Computed values

Crystal, Case, Theory, Remark, "Infrared intensity (per cell, field normal to the surface) [km/mol]"
"SiO2(101) (α-cristobalite, 4.9 single silanols/nm²)", "band of the bend of OH bonded to Si (mixed with the Si-O stretch of OH bonded to Si; motion of the slab's own bonds; the 3rd highest in wavenumber of 3 such; one mode per cell) at the reacting site after the step O-H* + Mo(NtBu)2(NMe2)2 → O-Mo(NtBu)2(NMe2)* + HNMe2, simulation cell of 1.6 nm²", r2SCAN+rVV10, not checked against measurements; the product may have lower forms, 71